First-principles data

DFT-PBEsol gives a single W_ad on W-substituted Cu(111) (top-layer W atomic fraction 0.25) (remark: the adatom is metastable, as it's lower once it enters or rearranges the surface; the adatom is partly embedded, or the surface buckles under it; the added element's arrangement is assumed) an energy change upon incorporation by exchange with a surface atom of -2.153 eV.
r2SCAN+rVV10 predicts that a single W adatom on Ta(110) with Ge in a quarter of its top layer (remark: the adatom is metastable, as it's lower once it enters or rearranges the surface; the clean slab's structure differs between functionals; the added element's arrangement is assumed) has an energy change upon incorporation by exchange with a surface atom of -1.546 eV.
DFT-PBEsol predicts that a single W adatom on Al(111) with Mn in a quarter of its top layer (remark: the adatom is metastable, as it's lower once it enters or rearranges the surface; the adatom is partly embedded, or the surface buckles under it; the added element's arrangement is assumed) has an energy change upon incorporation by exchange with a surface atom of -0.928 eV.
r2SCAN+rVV10 predicts that a single Ge adatom on Rh(100) (remark: the program warned about an electronic state) has an energy change upon incorporation by exchange with a surface atom of 0.987 eV.
r2SCAN+rVV10 predicts that an isolated Cu adatom on Pt(100) has an energy change upon incorporation by exchange with a surface atom of 0.435 eV.
r2SCAN+rVV10 gives an isolated Zn adatom on Mo(211) (remark: the slab's magnetism may be an artefact) an energy change upon incorporation by exchange with a surface atom of 0.811 eV.